Calculated properties

Within MACE-MPA-0 (machine-learned potential), AlTaO<sub>4</sub> (aluminium tantalate) in P-1, No. 2 (P-1 ordering, 71% unlike pairs) is found to have an energy relative to the C2/m order of 8.185 meV/atom.
Within LAK, SnGeTe<sub>2</sub> in Cm, No. 8 (remark: doubtful: it includes the strain energy of another functional's geometry) is found to have an energy relative to the C2/m order of -49.38 meV/atom.
Within DFT (r2SCAN), CrTi<sub>2</sub>N<sub>3</sub> in C2/c, No. 15 (remark: doubtful: it includes the strain energy of another functional's geometry) is found to have an energy relative to the C2/m order of -7.331 meV/atom.
Ga<sub>2</sub>NaKO<sub>4</sub> in P1, No. 1 was studied in DFT-PBE (remark: doubtful: it includes the strain energy of another functional's geometry), where its energy relative to the C2/m order equals 1.104 meV/atom.
ScGa2Al2N5 in Cm was studied in WC (remark: doubtful: it includes the strain energy of another functional's geometry), where its energy relative to the C2/m order equals -2.869 meV/atom.
AlInAg<sub>2</sub>O<sub>4</sub> in P1, No. 1 was studied in PBEsol+D3(BJ) (remark: doubtful: it includes the strain energy of another functional's geometry), where its energy relative to the C2/m order equals -6.673 meV/atom.
Within LDA (VWN), Zr2CN in C2/c (remark: doubtful: it includes the strain energy of another functional's geometry) is found to have an energy relative to the C2/m order of -0.143 meV/atom.
Within WC, ScYN<sub>2</sub> in C2/m, No. 12 (R-3m ordering) (remark: doubtful: it includes the strain energy of another functional's geometry) is found to have an energy relative to the C2/m order of -9.770 meV/atom.
Y2Sc2InN5 in P1 (P1 order with 63% unlike pairs) was studied in DFT (LDA) (remark: doubtful: it includes the strain energy of another functional's geometry), where its energy relative to the C2/m order equals 5.398 meV/atom.
Hf2CN in C2/m (R-3m order) was studied in SevenNet-l3i5 (machine-learned potential), where its energy relative to the C2/m order equals -16.81 meV/atom.
Within DFT (r2SCAN), MgZnO2 in C2/c is found to have an energy relative to the C2/m order of -0.028 meV/atom.
Within DFT-PBE, ZrHfSr<sub>2</sub>O<sub>6</sub> in Pmma, No. 51 is found to have an energy relative to the C2/m order of 0.303 meV/atom.
Within PW91, TiNb2N3 in C2/m (Immm order) (remark: doubtful: it includes the strain energy of another functional's geometry) is found to have an energy relative to the C2/m order of 1.780 meV/atom.
Within hybrid DFT (HSE06), MoSeTe in Imm2, No. 44 (Imm2 ordering, 65% unlike pairs) (remark: doubtful: it includes the strain energy of another functional's geometry) is found to have an energy relative to the C2/m order of 0.312 meV/atom.
Within DFT (LDA), Pb<sub>2</sub>SSe in P-1, No. 2 (P-1 ordering) is found to have an energy relative to the C2/m order of 1.390 meV/atom.
Within MACE-MPA-0+D3(BJ) (machine-learned potential), Y<sub>2</sub>LiNaS<sub>4</sub> in P1, No. 1 (Cm ordering) is found to have an energy relative to the C2/m order of 21.34 meV/atom.